In2AlN3 (#164), +2.4% biaxial strain in the (0001) plane
functional: DFT-PBEsol
average volume per atom: 11.6 Å³/atom

FeBiTe (#14)
functional: DFT-HSE06
average volume per atom: 21.3 Å³/atom

TiMnCoSn (F-43m), +1.5% biaxial strain in the (001) plane
functional: DFT (LDA)
average volume per atom: 13.3 Å³/atom

In2Al5As4Bi3 (#160), -0.8% uniaxial strain along [1-100]
functional: DFT-HSE06
average volume per atom: 28.1 Å³/atom

Ni6InSb (#187)
functional: SevenNet-l3i5 (machine-learned potential)
average volume per atom: 12.8 Å³/atom

W2Al (#140)
functional: DFT-HSE06
average volume per atom: 15.2 Å³/atom

ScZrInGa (P4mm)
functional: DFT-r2SCAN
average volume per atom: 20.3 Å³/atom

MgAs2P2 (#14)
functional: AM05
average volume per atom: 21.4 Å³/atom